{"formula": "monoclinic Ga2O3", "case": "F replacing O (site 1 of 3), site fraction 1/18", "xc": "PBE", "unit-cell parameter a [Å]": 12.70, "b lattice parameter [Å]": 3.092, "lattice constant c [Å]": 5.913, "average distance from the dopant site to its 3 nearest neighbors [Å]": 2.099, "relative variation of the volume per atom [%]": 2.968}
{"formula": "KTlI2", "sg": "P4/mmm", "xc": "PBE", "unit-cell parameter a [Å]": 4.317, "lattice constant c [Å]": 8.605}
{"formula": "NaTaO3", "sg": "Cmcm", "measured": "NaTaO3 (perovskite type, Pnma): density = 7.119 g/cm³ (X-ray cell volume)", "xc": "PBE", "unit-cell parameter a [Å]": 7.182, "b lattice parameter [Å]": 8.342, "lattice constant c [Å]": 5.734, "mass density [g/cm³]": 4.871, "mean distance to the closest neighbouring atom [Å]": 1.977, "shortest interatomic distance [Å]": 1.799}
{"formula": "Te-I", "measured": "a = 4.457, c = 5.927 Å (hexagonal)", "xc": "PBE", "unit-cell parameter a [Å]": 4.509, "lattice constant c [Å]": 5.941}
{"formula": "3R-MoSe2", "sg": "R3m", "case": "As substituting for Se (site 2 of 2), 1 in 24", "xc": "r²SCAN+D3(BJ)", "unit-cell parameter a [Å]": 3.317, "lattice constant c [Å]": 19.09, "average distance from the dopant site to its 3 nearest neighbors [Å]": 2.534, "relative variation of the volume per atom [%]": -1.115}
{"formula": "YIn2AlO6", "sg": "R3", "case": "Ce substituting for Y, 14.3% Ce", "xc": "PBEsol", "unit-cell parameter a [Å]": 5.430, "lattice constant c [Å]": 13.87, "average distance from the dopant site to its 6 nearest neighbors [Å]": 2.373, "relative variation of the volume per atom [%]": 0.325}
{"formula": "CrBO3", "sg": "R-3c", "case": "P substituting for O, 1 in 24", "xc": "r2SCAN", "unit-cell parameter a [Å]": 4.654, "lattice constant c [Å]": 14.43, "mean dopant–nearest-neighbour distance [Å]": 1.819, "relative variation of the volume per atom [%]": 3.872}
{"formula": "MgZn2O3", "sg": "Imm2", "case": "Al replacing Zn (site 2 of 2), biaxially strained by +1% in the (100) plane ({110} in cubic notation), 25% replaced by aluminum", "xc": "PBEsol", "unit-cell parameter a [Å]": 3.210, "b lattice parameter [Å]": 3.274, "lattice constant c [Å]": 13.66, "average distance from the dopant site to its 4 nearest neighbors [Å]": 1.810, "relative variation of the volume per atom [%]": -0.088}